Simulation summary

Crystal & Case & Method & Remark & Arrhenius activation energy of the reaction from the adsorbed state (400 °C) [eV] & Log10 of the rate constant of the reaction from the adsorbed state in s⁻¹ (400 °C) & Log10 of the reverse rate constant in s⁻¹ (400 °C) & Log10 of the reaction probability per collision (400 °C) \\
\hline
dried amorphous SiO2, with strained, exposed Si and 1.4 free OH per nm² & reaction [C6H5N]H* + MoO2Cl2 → [C6H5N]MoO2Cl* + HCl at a full inhibitor layer of aniline (bound by aniline → C6H6N* + H*; 1.4 per nm²), 1.45 nm² cell, gas at 10 Pa & transition-state theory on optB88-vdW//r2SCAN+rVV10 & not checked against measurements; one patch of a glass that a learned potential made; the slab has a lower form; with estimated vibrations & 1.18 & 4.4 & 9.0 & -8.6 \\